Computed values

With DFT-HSE06, we obtain for a complex of interstitial H and a substitutional Ta impurity at the Hf site (H_i–Ta_Hf) in ferroelectric orthorhombic hafnium oxide a trap level Et − Ev (0/2+) of 3.76 eV, a trap depth Ec − Et (0/2+) of 2.33 eV, an acceptor ionization energy (-/0) of 4.83 eV, a trap depth Ec − Et (-/0) of 1.26 eV, a trap level Et − Ev (2-/-) of 5.13 eV and a trap depth Ec − Et (2-/-) of 0.95 eV.

Calculations on a substitutional Fe impurity at the Li site (Fe_Li) in hexagonal BaLiAs (P-6m2) with r²SCAN+rVV10 with HSE06 band edges yield a PL band width W(300 K) for hole capture by the 0 state of 0.29 eV.

With r²SCAN+rVV10, we obtain for the cubic ordered Mg0.25Cd0.75S (110) surface (P-43m) (MgCdS2-terminated, with Cd2S2 beneath, from the bulk band edges) an electron affinity χ of 4.3 eV.

Calculations on orthorhombic LaTlGeSe4 (Pbca) with r²SCAN+rVV10 with HSE06 band edges yield an n-type doping limit (E_CBM − EF) of 0.57 eV.

With DFT-r2SCAN, we obtain for the orthorhombic Ru2CaGeC (001) surface (Cmcm) (terminated by a half layer of CaGe, with Ru beneath) an average surface stress (fxx + fyy)/2 (positive in tension) of 1.6 N/m.

With DFT-HSE06, we obtain for the cubic copper vanadium selenide (110) surface (P-43m) (terminated by a half layer of Cu2Se2, with CuVSe2 beneath, from the bulk band edges) an electron affinity χ of 3.3 eV.

With DFT-HSE06, we obtain for the rhombohedral calcium titanium phosphate (10-14) surface (R-3) (O-terminated, with Ti2O3, O and PO beneath, from the bulk band edges) an ionization potential of 8.7 eV.

With r²SCAN+rVV10 with HSE06 band edges, we obtain for a Nb-site vacancy (V_Nb) in tetragonal NbCu2AgSe4 (P-42m) (remark: further charges may be stable) a number of unpaired spins in charge state +1 of 0.00, a number of unpaired spins in charge state 0 of 1 and a number of unpaired spins in charge state -2 of 1.

Calculations on the rhombohedral SnPbTe2 (10-14) surface (R3m) (Sn-terminated, with Te beneath, from the bulk band edges) with DFT-HSE06 yield an ionization potential of 4.2 eV.

With DFT-r2SCAN, we obtain for the monoclinic Al7BN8 (001) surface (Cm) (AlBN2-terminated, with Al2N2 beneath, from the bulk band edges) an electron affinity χ of 2.1 eV.

With DFT-r2SCAN, we obtain for the tetragonal Pd2Ni (001) surface (I4/mmm) (Pd-terminated, with Ni beneath) a displacement of surface palladium atoms away from the middle of the slab of -0.02 Å.

Calculations on a substitutional Be impurity at the B site (Be_B) in monoclinic BaB2Se4 (Cc) (crystallographic site 4a located at 0.08, 0.48, 0.91) with r²SCAN+rVV10 with HSE06 band edges (remark: further charges may be stable) yield a zero-phonon line (ZPL) for electron capture at q = 0 of 2.25 eV, a relaxation energy E_rel (electron capture, initial charge 0) of 0.73 eV, an average phonon energy ⟨ħω⟩ for electron trapping at a defect of charge 0 of 31 meV, a Huang–Rhys factor S (lower bound, electron capture, q = 0) of 23.8, a classical ΔEb for nonradiative electron capture at charge 0 of 0.79 eV and a luminescence peak if a centre of charge 0 captures an electron radiatively of 1.52 eV.

With DFT-r2SCAN, we obtain for the triclinic KSb2PO12S2 (001) surface (P-1) (O-terminated, with S, 2 O, O and K beneath, from the bulk band edges) an ionization potential of 8.6 eV.

With r²SCAN+rVV10, we obtain for SnGeAsP (P3m1) a Fermi-level DOS including spin-orbit effects of 0.019 per eV per atom.

With r²SCAN with HSE06 band edges, we obtain for an O-site vacancy (V_O) in cubic Sc2Ni2O7 (Fd-3m) (48f site at (0.34, 0.12, 0.12)) a trap level Et − Ev (+/2+) of 0.96 eV, a trap depth Ec − Et (+/2+) of 1.04 eV, a trap level Et − Ev (0/+) of 1.09 eV and a donor ionization energy (0/+) of 0.91 eV.

With DFT-r2SCAN, we obtain for the (10-12) surface of MgGa2 (P63/mmc) (ending in half a plane of Mg over Ga) an average surface stress (fxx + fyy)/2 (positive in tension) of 0.9 N/m.